Formula, Space group, System, Functional, Remark, Electronic DOS in a window of about ±0.4 eV centered on the Fermi energy [states/eV per atom], Spin polarization around the Fermi energy [%], Total magnetic moment per cell [Bohr magnetons], Largest atomic spin magnetic moment [Bohr magnetons]
Pd4Ni5, I4/mmm, "neutral Pd vacancy, 27-atom cell", hybrid DFT (HSE06), "doubtful: the cells may be in different spin or electronic states, so their differences needn't come from the stated change", 0.319, -34.32, 17.56, 1.337